Co4Si3B in R3 / r2SCAN / calculated E_gap: 0.0 eV
AlKGeO4 in P63 / HSE06 / calculated E_gap: 5.7 eV
Th2Ni17-type Ni17Y2 / r2SCAN / magnetic moment per atom: 0.5 μ_B/atom [lab value: saturation moment per atom = 0.259 μB]
KNaBiAs (potassium sodium bismuth arsenide) in P21/c / r2SCAN+rVV10 / E_form: -0.4 eV per atom
Ti2B2H3 in R-3m / r2SCAN / volume: 7 A^3/atom
full-Heusler Rh2MnSb in Fm-3m / r2SCAN / largest local moment: 4.08 Bohr magnetons / saturation magnetization: 1.04 T / magnitude of the spin polarisation of the Fermi-level density of states: 26 % / magnetic energy difference ΔE = E_other − EFM (lowest-energy other order): 13 meV per magnetic atom
Fe3Co2 in R-3m, transition: Curie / PBE / energy cost of spin disorder: 239 meV per spin / local magnetic moment ratio m_disordered/m_ordered: 84 % / pressure change ΔP induced by magnetic disorder: -3.1 GPa
LiS·H2O in Immm / r2SCAN / E_form: -1.0 eV per atom
Cr-Ni-Rh compound CrNiRh in Imma / r2SCAN / volume: 13 A^3/atom
PbCdCl4 (lead cadmium chloride) in I41/amd / a fit to the RPA's screening (on r2SCAN's bands) / inverse range of the dielectric screening: 1.26 Å⁻¹
Zr5S9Cl2 in C2/m / r2SCAN+rVV10 / volume: 24 A^3/atom
LaCs2IO6 in Fm-3m / PBE / volume: 17 A^3/atom
chromium dioxide in C2/m, metal: Li, role: cathode, start: crystal / r2SCAN+U (remark: the crystal is unstable) / average voltage vs. Li down to 1.5 V: 3.51 V
BeZr6Br12 (beryllium zirconium bromide) in R-3 / r2SCAN+rVV10 / calculated minimum direct band gap: 1.14 eV
Sr2YCu2NbO8 in P4/mmm / r2SCAN / volume: 12 A^3/atom
LiMnVO5 (lithium manganese vanadium oxide) in R3 / r2SCAN+U / ρ_calc: 3.40 g/cm³